DFT results

Formula & System & Functional & Remark & Result \\
\hline
glassy InGaZnO4 & O atom (of those within 4 Å) whose 1s level changes most at an O vacancy holding one H (charge -1; with two electrons trapped on metals) & LAK on r2SCAN geometries & such values missed their lab check; a learned potential made the glass; most sites may ionize in a larger cell; some sites aren't minima in HSE06; some sites include a lasting rearrangement of the glass; most sites are probably less stable than at charge +1 & size of the quadrupole coupling C_Q of ¹⁷O (mean over 66 sites) 3.60 MHz; size of the quadrupole coupling C_Q of ¹⁷O (lowest of 66 sites) 1.13 MHz; size of the quadrupole coupling C_Q of ¹⁷O (highest of 66 sites) 5.92 MHz; scatter (1σ) of the size of the quadrupole coupling C_Q of ¹⁷O (over 66 sites) 1.14 MHz; size of the quadrupole coupling C_Q of ¹⁷O (mean over the 6 sites where it's bonded to 2 Ga and 1 Zn) 4.23 MHz; size of the quadrupole coupling C_Q of ¹⁷O (mean over the 5 sites where it's bonded to 1 Ga and 2 Zn) 3.73 MHz \\
amorphous gallium zinc oxide with an atomic Ga:Zn ratio of 2:1 & O atom (of those within 4 Å) whose 1s level changes most at an O vacancy (charge +2) & LAK on r2SCAN geometries & such values missed their lab check; a learned potential made the glass; some sites include a lasting rearrangement of the glass & size of the quadrupole coupling C_Q of ¹⁷O (mean over 34 sites) 4.68 MHz; size of the quadrupole coupling C_Q of ¹⁷O (lowest of 34 sites) 2.20 MHz; size of the quadrupole coupling C_Q of ¹⁷O (highest of 34 sites) 6.97 MHz; scatter (1σ) of the size of the quadrupole coupling C_Q of ¹⁷O (over 34 sites) 1.19 MHz; size of the quadrupole coupling C_Q of ¹⁷O (mean over the 14 sites where it's bonded to 2 Ga and 1 Zn) 4.94 MHz; size of the quadrupole coupling C_Q of ¹⁷O (mean over the 3 sites where it's bonded to 2 Ga and 2 Zn) 2.54 MHz \\